DFT results

r²SCAN+rVV10 run on GaInCdTe4 (I-4, tetragonal) finished: m*_DOS,e = 0.14 mₑ, m*e along the lightest axis = 0.14 mₑ, effective electron mass mn* in the direction of largest mass = 0.17 mₑ, splitting between the lowest and next conduction bands at the conduction band minimum = 1.25 eV, m*_DOS,h = 1.29 mₑ, lowest hole effective mass in any crystal direction = 0.42 mₑ
r²SCAN run on AuCsO2 (Cmcm, orthorhombic) finished: m*_DOS,e = 6.15 mₑ, m*e along the lightest axis = 0.81 mₑ, effective electron mass mn* in the direction of largest mass = 28.98 mₑ, splitting between the lowest and next conduction bands at the conduction band minimum = 0.15 eV, m*_DOS,h = 5.91 mₑ, lowest hole effective mass in any crystal direction = 0.92 mₑ
r²SCAN+rVV10 run on Sb2AsS2 (C2/m, monoclinic) finished: m*_DOS,e = 0.41 mₑ, m*e along the lightest axis = 0.08 mₑ, effective electron mass mn* in the direction of largest mass = 1.09 mₑ, splitting between the lowest and next conduction bands at the conduction band minimum = 1.04 eV, m*_DOS,h = 0.41 mₑ, lowest hole effective mass in any crystal direction = 0.21 mₑ
r²SCAN run on InSeI (P3m1, trigonal) finished: m*_DOS,e = 0.18 mₑ, m*e along the lightest axis = 0.18 mₑ, effective electron mass mn* in the direction of largest mass = 0.21 mₑ, splitting between the lowest and next conduction bands at the conduction band minimum = 4.12 eV, m*_DOS,h = 3.61 mₑ, lowest hole effective mass in any crystal direction = 1.29 mₑ
r²SCAN run on AgKO (Cmme, orthorhombic) finished: m*_DOS,e = 1.497 mₑ, m*e along the lightest axis = 0.582 mₑ, effective electron mass mn* in the direction of largest mass = 2.074 mₑ, splitting between the lowest and next conduction bands at the conduction band minimum = 1.26 eV, m*_DOS,h = 1.361 mₑ, lowest hole effective mass in any crystal direction = 0.488 mₑ
r²SCAN run on TiCaN2 (Pmmn, orthorhombic) finished: m*_DOS,e = 1.16 mₑ, m*e along the lightest axis = 0.22 mₑ, splitting between the lowest and next conduction bands at the conduction band minimum = 1.77 eV, m*_DOS,h = 0.68 mₑ, lowest hole effective mass in any crystal direction = 0.49 mₑ, effective hole mass mh* along the direction of largest mass = 1.46 mₑ
r²SCAN run on Mn2CaP2 (P-3m1, trigonal) finished: m*_DOS,e = 3.16 mₑ, m*e along the lightest axis = 0.87 mₑ, effective electron mass mn* in the direction of largest mass = 1.12 mₑ, splitting between the lowest and next conduction bands at the conduction band minimum = 1.12 eV, m*_DOS,h = 0.91 mₑ, lowest hole effective mass in any crystal direction = 0.37 mₑ
r²SCAN+rVV10 run on Ba2H3Br (P-3m1) finished: m*_DOS,e = 1.25 mₑ, m*e along the lightest axis = 0.43 mₑ, effective electron mass mn* in the direction of largest mass = 0.59 mₑ, splitting between the lowest and next conduction bands at the conduction band minimum = 1.13 eV, m*_DOS,h = 0.98 mₑ, lowest hole effective mass in any crystal direction = 0.32 mₑ
r²SCAN run on Y2Se3Br (Immm) finished: m*_DOS,e = 3.97 mₑ, m*e along the lightest axis = 0.13 mₑ, splitting between the lowest and next conduction bands at the conduction band minimum = 1.10 eV, m*_DOS,h = 1.03 mₑ, lowest hole effective mass in any crystal direction = 0.23 mₑ, splitting between the top two valence bands at the VBM = 0.17 eV
r²SCAN+rVV10 run on Tl2WO4 (P-3m1) finished: m*_DOS,e = 3.90 mₑ, m*e along the lightest axis = 0.99 mₑ, effective electron mass mn* in the direction of largest mass = 1.63 mₑ, splitting between the lowest and next conduction bands at the conduction band minimum = 0.47 eV, m*_DOS,h = 6.17 mₑ, lowest hole effective mass in any crystal direction = 1.38 mₑ
r²SCAN run on HfGeO4 (I4_1/a, tetragonal) finished: m*_DOS,e = 2.55 mₑ, m*e along the lightest axis = 0.68 mₑ, effective electron mass mn* in the direction of largest mass = 2.21 mₑ, splitting between the lowest and next conduction bands at the conduction band minimum = 0.80 eV, m*_DOS,h = 9.82 mₑ, lowest hole effective mass in any crystal direction = 2.29 mₑ
r²SCAN+D4 run on Bi2AlSe4Br (C2/m) finished: m*_DOS,e = 0.57 mₑ, minimum interband spacing to the next-higher band over near-edge electron states = 0.59 eV, m*e along the lightest axis = 0.21 mₑ, effective electron mass mn* in the direction of largest mass = 0.67 mₑ, splitting between the lowest and next conduction bands at the conduction band minimum = 0.78 eV, m*_DOS,h = 0.86 mₑ